L12 Al3Sc(111) / 4 atomic planes of bcc W(110) / L12 Al3Sc(111) junction, layer sequence from the bottom, lattice-matched with 3:12:3 surface cells, maximum strain of 2.6%, close-packed rows unrotated, leads aligned with each other by r2SCAN meta-GGA (remark: an idealized interface) => net Bader charge per area of the lower Al3Sc 7.2 e/nm², net Bader charge per area of the W -14.3 e/nm², net Bader charge per area of the upper Al3Sc 7.2 e/nm²
L12 Al3Sc(111) / CsCl-type IrAl(110) junction, written bottom/top, 5:12 surface unit cells matched, mismatch strain up to 1.8%, each crystal twisted by 19° from the previous one (close-packed rows) by r2SCAN meta-GGA (remark: an idealized interface; a layer is distorted or partly rebuilt) => net Bader charge per area of the lower Al3Sc 7.6 e/nm², net Bader charge per area of the upper IrAl -7.6 e/nm²